Simulation summary

CoRh<sub>4</sub>Al<sub>5</sub> (space group P4/m) was studied in hybrid DFT (HSE06), where its computed band gap equals 0.00 eV.